DFT results

Task: estimate the r2SCAN+rVV10 result for Eu2GeSe4 in P21/m.
Answer: mean electron effective mass 0.94 electron masses

Task: estimate the DFT (r2SCAN) result for RbKIn2Pb2 in P4mm.
Answer: electrons per atom (filled shells, Rb 4p) 6.0, band centre from the Fermi level (filled shells, Rb 4p) -12.64 eV, electrons per atom (filled shells, K 3p) 6.0, band centre from the Fermi level (filled shells, K 3p) -15.54 eV, electrons per atom (filled shells, In 5s) 1.2 and band centre from the Fermi level (filled shells, In 5s) -5.08 eV

Q: What does r2SCAN shifted to the HSE06 gap give for IO4PbRe in Pmn2_1?
A: The onset of direct absorption at 1 per μm is 3.06 eV, the theoretical onset above band gap is 0.01 eV, the onset of direct absorption at 10 per μm is 3.39 eV, the direct absorption at 589 nm is 0.00 per μm and the efficiency of an ideal solar cell 0.5 μm thick by direct absorption is 3.9 %.

Task: estimate the DFT (r2SCAN) result for CuLi2Sn in F-43m.
Answer: bulk modulus 58 GPa